Simulation summary

crystal & space group & system & method & result \\
\hline
PtAl & R-3m & on the lattice of PtCu & GGA-PBEsol & Θ$_{D}$ (elastic) 387.2 K \\
In7P2AsSb4 & R3m & - & GGA-PBEsol & ΔH$_{f}$ -0.08 eV atom⁻¹ \\
Fe$_{3}$In$_{2}$Si$_{4}$ & #63 & - & HSE & calculated E$_{g}$ 0.00 eV \\
ZnInGaSnN$_{4}$ & #39 & Cm site ordering, fraction of unlike pairs = 100% & PET-OMat-S (machine-learned potential) & B$_{0}$ 135 GPa \\
Rh$_{3}$PtCu$_{3}$ & #160 & - & GGA-PBEsol & density of states within about 0.2 eV of the Fermi energy 1.367 states/eV per atom \\
HfTaSe4 & P-3m1 & on the lattice of TaPtSe4 & rev-vdW-DF2 & density of states within about 0.2 eV of the Fermi energy 0.431 states/eV per atom \\
CrPt$_{4}$RhP & #123 & - & PBEsol+SOC & net magnetization 0.36 Bohr magnetons per atom \\
Zr3Si5C8 & P3m1 & on the lattice of Ti3Si5C8 & r²SCAN & mean NN distance 1.876 angstrom; mean bond length between the Zr site and its 4 nearest neighbours 2.071 angstrom \\
Ga$_{2}$SbBi & #115 & - & LDA & calculated E$_{g}$ 0.00 eV \\
NbCo$_{3}$Si$_{5}$ & #119 & - & r2SCAN+rVV10 & density of states within about 0.2 eV of the Fermi energy 0.302 states/eV per atom \\
HfNi$_{6}$Ge$_{6}$ & #191 & - & r²SCAN & ΔH$_{f}$ -0.30 eV atom⁻¹ \\
InAlS2 & I-42d & - & r2SCAN+rVV10 & V/N 24.1 Å3/atom \\